Calculated properties

VASP (PBEsol) gives Si with 1.5×10¹⁴ cm⁻³ B at +0.5% strain (remark: the next with an even envelope) an energy difference between the ground state and the next level of 25.5 meV.
effective-mass theory with HSE06 parameters and dopant level predicts that GaP doped with beryllium to a concentration of 1×10¹⁵ cm⁻³ at a strain of +0.5% (remark: the next with an even envelope) has an energy difference between the ground state and the next level of 28.8 meV.
VASP (PBEsol) gives +0.35%-strained Si containing 1×10¹⁶ Ga atoms/cm³ (remark: the next with an even envelope) an energy difference between the ground state and the next level of 23.5 meV.
VASP (r2SCAN) gives Si with 1×10¹⁵ cm⁻³ Al at +0.33% strain (remark: the next with an even envelope) an energy difference between the ground state and the next level of 24.4 meV.